First-principles data

compound & space group & theory & mean atomic volume [Å³ per atom] \\
\hline
tetragonal Fe2Pd3Cu & P4/mmm & HSE06 & 14.2 \\